Calculated properties

[AM05] hexagonal YN in #194, neutral missing Y atom (V_Y), calculated in a cell of 48 atoms (remark: doubtful: the moment doesn't fit the electron count, so bands are partly filled on this k-mesh): total magnetic moment per cell = 0.553 Bohr magnetons, maximum local spin moment = 0.036 Bohr magnetons
[rVV10] trigonal SnZrS2Se2 in #156, Nb incorporated on the Sn sublattice (Nb_Sn), 1 of 4 replaced (remark: doubtful: the moment doesn't fit the electron count, so bands are partly filled on this k-mesh): total magnetic moment per cell = 0.556 Bohr magnetons, maximum local spin moment = 0.139 Bohr magnetons
[PBEsol] β-Sn3N4, C incorporated on the N sublattice (C_N) (site 1 of 2), 6.25% C-doped: total magnetic moment per cell = 1 Bohr magnetons, maximum local spin moment = 0.371 Bohr magnetons
[PBE] orthorhombic Li2S in #71, Cl incorporated on the S sublattice (Cl_S), biaxial ε∥ = +3.6% on (110), doping level 1/16 (remark: doubtful): total magnetic moment per cell = 0.106 Bohr magnetons, maximum local spin moment = 0.001 Bohr magnetons
[LDA] rhombohedral ordered Ga0.5Al1.5O3 in #146, Pb incorporated on the Ga sublattice (Pb_Ga), 1 of 4 replaced: total magnetic moment per cell = 0.992 Bohr magnetons, maximum local spin moment = 0.460 Bohr magnetons
[PBEsol] hexagonal Mg2PCl in #187, O incorporated on the Cl sublattice (O_Cl), 1 of 8 replaced (remark: doubtful): total magnetic moment per cell = 0.480 Bohr magnetons, maximum local spin moment = 0.025 Bohr magnetons
[r2SCAN] layered Li2MnO3 in C2/m, neutral Li vacancy (site 2 of 3), 36-atom cell (remark: doubtful): total magnetic moment per cell = 0.009 Bohr magnetons, maximum local spin moment = 2.422 Bohr magnetons
[r2SCAN] cubic Na3TaS4 in #215, neutral missing Ta atom (V_Ta), calculated in a cell of 32 atoms: total magnetic moment per cell = 5 Bohr magnetons, maximum local spin moment = 0.752 Bohr magnetons
[LDA (VWN)] rhombohedral ordered Sc0.5In0.5N in #166, Ti incorporated on the In sublattice (Ti_In), +1.6% (0001) biaxial strain ({111} of the parent cubic lattice), 25% Ti-doped (remark: doubtful): total magnetic moment per cell = 0.136 Bohr magnetons, maximum local spin moment = 0.072 Bohr magnetons
[RPBE] fluorite CaF2, S incorporated on the F sublattice (S_F), 1 of 32 replaced: total magnetic moment per cell = 1 Bohr magnetons, maximum local spin moment = 0.583 Bohr magnetons
[PBE] tetragonal ScTaO4 in #119, N incorporated on the O sublattice (N_O) (next to 1 Sc and 2 Ta), 1 of 20 replaced: total magnetic moment per cell = 0.999 Bohr magnetons, maximum local spin moment = 0.476 Bohr magnetons
[HSEsol] MgHgSeTe in R3m, Tl substituting for Hg, 14.3% Tl (remark: doubtful): total magnetic moment per cell = 1 Bohr magnetons